First-principles data

Crystal & Symmetry & Functional & Enthalpy of formation [eV/atom] \\
\hline
CrPd₂Cu & P4/mmm & r2SCAN & -0.14 \\
CeAgAs₂ & P4/nmm & r2SCAN & -0.91 \\
Ta₃ZnC₂ & P6₃/mmc & r2SCAN & -0.52 \\
Ce2PdGa10 & I4/mmm & r2SCAN & -0.55 \\